As-for-Si substitution at the B20 CoSi(001)‖Ti(0001) coincidence interface, most stable site, one solute atom per 1.15 nm², matched at 6:15 surface cells, rotated by 0°, Ti strained by 3.4% and -0.5% by DFT-r2SCAN (remark: an idealized interface, with no sites tried inside the Ti; the partner has distorted; r2SCAN probably overstates its magnetism; a lower structure may exist; a lower, rearranged form isn't counted; may not be fully relaxed; the host has moments that may be an artifact; the interface was relaxed in a higher electronic state) -> shortest As-Co distance from the solute 2.40 Å, shortest As-Ti distance from the solute 2.51 Å, shortest As-Si distance from the solute 2.75 Å, atomic volume of the As solute (Voronoi) 13.1 Å³